Q: What does r²SCAN with independent particles and HSE06's gap, at long wavelengths give for elpasolite Cs2KAlF6 (Fm-3m) (gap: HSE06, wavelength: 193, thickness: 500)?
A: The long-wave refractive index by independent particles is 1.48 and the long-wave birefringence by independent particles is 0.000.

Q: What does r²SCAN with independent particles and HSE06's gap, at long wavelengths give for NaSbF6 (Fm-3m) (gap: HSE06, wavelength: 589, thickness: 500)?
A: The long-wave refractive index by independent particles is 1.32 and the long-wave birefringence by independent particles is 0.000.

Task: estimate the r²SCAN with independent particles and HSE06's gap, at long wavelengths result for Cs2InAlF6 (Fm-3m) (gap: HSE06, wavelength: 193, thickness: 500).
Answer: long-wave refractive index by independent particles 1.64 and long-wave birefringence by independent particles 0.000